DFT results

Formula & Space group & Functional & Bulk modulus B [GPa] \\
\hline
Sr4B2O6BrCl & P3m1 & DFT (PBEsol) & 57 \\
CuMoRuW & No. 25 & MACE-MPA-0 (machine-learned potential) & 259 \\